Computed values

r2SCAN gives N2 Sb1 Sc3 in P63/mmc a 450 nm reflectance of 32 %, a 550 nm reflectance of 56 %, a 633 nm reflectance of 62 % and a 650 nm reflectance of 63 %.

r2SCAN+U+rVV10 gives Cd1 Cl8 H2 Mn1 in C2/m a m_e* along c of 2.3 m₀, an electron effective mass along [010] of 3.4 m₀ and an electron effective mass m* parallel to the reciprocal axis a* of 36 m₀.